Computed values

[DFT (r2SCAN)] LaRu2GeAs [I4mm]: Ge 4s orbital occupancy per atom = 1.3, occupied Ge 4s band center relative to the Fermi level = -9.34 eV, Ge 4p orbital occupancy per atom = 2.6, occupied Ge 4p band center relative to the Fermi level = -3.60 eV, As 4s orbital occupancy per atom = 1.5, occupied As 4s band center relative to the Fermi level = -12.19 eV
[DFT (r2SCAN)] MgAl2Si6O16 [#1]: Al 3p orbital occupancy per atom = 0.7, band center ε_3p − E_VBM of occupied Al states = -3.39 eV, Si 3p orbital occupancy per atom = 0.9, band center ε_3p − E_VBM of occupied Si states = -4.57 eV, O 2p orbital occupancy per atom = 5.2, band center ε_2p − E_VBM of occupied O states = -2.74 eV
[DFT (r2SCAN)] CaNi4AsP2 [#123]: Ni 3d orbital occupancy per atom = 8.9, occupied Ni 3d band center relative to the Fermi level = -2.24 eV, As 4s orbital occupancy per atom = 1.6, occupied As 4s band center relative to the Fermi level = -12.70 eV, As 4p orbital occupancy per atom = 3.9, occupied As 4p band center relative to the Fermi level = -5.19 eV
[DFT (r2SCAN)] KSnO2 [#2]: K 3p orbital occupancy per atom = 6.0, band center ε_3p − E_VBM of occupied K states = -12.82 eV, Sn 5s orbital occupancy per atom = 1.1, band center ε_5s − E_VBM of occupied Sn states = -5.10 eV, Sn 5p orbital occupancy per atom = 1.1, band center ε_5p − E_VBM of occupied Sn states = -2.92 eV
[DFT (r2SCAN)] Ru2Zn3Sn2 [#62]: Sn 5p orbital occupancy per atom = 2.9, occupied Sn 5p band center relative to the Fermi level = -3.51 eV
[DFT (r2SCAN)] Cu2MgO4 [#63]: Cu 3d orbital occupancy per atom = 8.9, band center ε_3d − E_VBM of occupied Cu states = -3.84 eV, O 2p orbital occupancy per atom = 5.1, band center ε_2p − E_VBM of occupied O states = -3.36 eV
[r²SCAN+rVV10] CuC3H6S3I [#2]: Cu 3d orbital occupancy per atom = 9.8, band center ε_3d − E_VBM of occupied Cu states = -1.59 eV, C 2p orbital occupancy per atom = 3.3, H 1s orbital occupancy per atom = 0.6, band center ε_1s − E_VBM of occupied H states = -6.55 eV, S 3p orbital occupancy per atom = 4.0
[DFT (r2SCAN)] TmMn6Ge6 [P6/mmm]: Tm 5d orbital occupancy per atom = 2.5, occupied Tm 5d band center relative to the Fermi level = -3.22 eV, Mn 3d orbital occupancy per atom = 5.9, occupied Mn 3d band center relative to the Fermi level = -2.08 eV, Ge 4s orbital occupancy per atom = 1.4, occupied Ge 4s band center relative to the Fermi level = -8.99 eV
[r²SCAN+rVV10] TeI3Br [Pmn21]: Te 5s orbital occupancy per atom = 1.9, band center ε_5s − E_VBM of occupied Te states = -11.43 eV, Te 5p orbital occupancy per atom = 3.4, I 5p orbital occupancy per atom = 5.1, band center ε_5p − E_VBM of occupied I states = -1.75 eV, Br 4p orbital occupancy per atom = 5.3
[r²SCAN+rVV10] CsAuSe2S [#15]: Cs 5p orbital occupancy per atom = 6.0, band center ε_5p − E_VBM of occupied Cs states = -8.26 eV, Au 5d orbital occupancy per atom = 9.6, band center ε_5d − E_VBM of occupied Au states = -3.35 eV, Se 4p orbital occupancy per atom = 4.4, band center ε_4p − E_VBM of occupied Se states = -2.71 eV
[DFT (r2SCAN)] Mn3Pd4Zn [#139]: Mn 3d orbital occupancy per atom = 5.4, occupied Mn 3d band center relative to the Fermi level = -3.75 eV, Pd 4d orbital occupancy per atom = 9.4, occupied Pd 4d band center relative to the Fermi level = -3.68 eV, Zn 3d orbital occupancy per atom = 10, occupied Zn 3d band center relative to the Fermi level = -7.66 eV
[DFT (r2SCAN)] Nb2CoB2 [#65]: Nb 4d orbital occupancy per atom = 4.2, occupied Nb 4d band center relative to the Fermi level = -3.33 eV, Co 3d orbital occupancy per atom = 7.6, occupied Co 3d band center relative to the Fermi level = -3.01 eV, B 2p orbital occupancy per atom = 2.5, occupied B 2p band center relative to the Fermi level = -4.77 eV
[r²SCAN+rVV10] VSbSe [#12]: Se 4p orbital occupancy per atom = 4.4, occupied Se 4p band center relative to the Fermi level = -3.70 eV
[r²SCAN+rVV10] BaGa2Po4 [I422]: Po 6p orbital occupancy per atom = 4.5, band center ε_6p − E_VBM of occupied Po states = -2.00 eV
[r²SCAN+rVV10] UI2F [#160]: F 2p orbital occupancy per atom = 5.4, band center ε_2p − E_VBM of occupied F states = -7.35 eV
[DFT (r2SCAN)] Nb2CuGa3 [#194]: Nb 4d orbital occupancy per atom = 4.3, occupied Nb 4d band center relative to the Fermi level = -2.11 eV, Cu 3d orbital occupancy per atom = 9.7, occupied Cu 3d band center relative to the Fermi level = -3.86 eV, Ga 4s orbital occupancy per atom = 0.9, occupied Ga 4s band center relative to the Fermi level = -7.87 eV